Computed values

| Compound | Space group | System | Theory | Result |
|---|---|---|---|---|
| Ag1 In3 Sb2 Te2 | P4̄m2 | +2% isotropic strain within the (001) plane | HISS+SOC | cell volume per atom 34.6 Å3/atom |
| As1 Ba2 Sn1 Zn2 | P6̄m2 | using the Ba₂Au₂SnAs cell parameters | GGA-PBEsol | DOS within ~0.2 eV of EF 0.755 states/eV per atom; Drude plasma energy ħω_p averaged over directions 3.061 eV; ħω_p,ab 3.690 eV; c-axis Drude plasma frequency 0.934 eV; orientationally averaged ρλ figure of merit 20.35 10⁻¹⁶ Ω m²; bulk resistivity × MFP, basal plane 14.38 10⁻¹⁶ Ω m² |
| Al2 Mo1 Pt1 | P4/mmm | -3% isotropic strain within the (001) plane | rev-vdW-DF2 | DOS within ~0.2 eV of EF 0.769 states/eV per atom; mean Fermi speed 2.973 10⁵ m/s; elastic strain energy 10.31 meV atom⁻¹; direction-averaged in-plane stress σip (positive for tension) -4.027 GPa |
| As2 Cu3 K3 | R3̄m | - | PBEsol+D3 | E_form -0.25 eV atom⁻¹ |